DFT results

1. rhodium aluminide (RhAl) [Pm-3m, no. 221], interstitial H, most favorable position, H 2-fold coordinated by Rh: r²SCAN d_min(H-Rh) 1.64 Å, distance from H to the nearest ideal Rh lattice site 1.49 Å
2. rhodium silicide (RhSi) [Pnma, no. 62], interstitial H diffusion, highest-energy TS for 3D migration, H coordination: 1 Rh + 1 Si: r²SCAN d_min(H-Rh) 1.62 Å, d_min(H-Si) 1.90 Å, distance from H to the nearest ideal Rh lattice site 1.60 Å, H jump distance 1.74 Å
3. H at the Σ9 (221)[1-10] symmetric tilt grain boundary in fcc Rh, interstitial, 1.15 solute atoms per nm²: r²SCAN minimum H–Rh separation 1.86 Å, Bader charge on the hydrogen solute -0.09 e, grain boundary expansion relative to the clean boundary, measured along the boundary normal 0.02 Å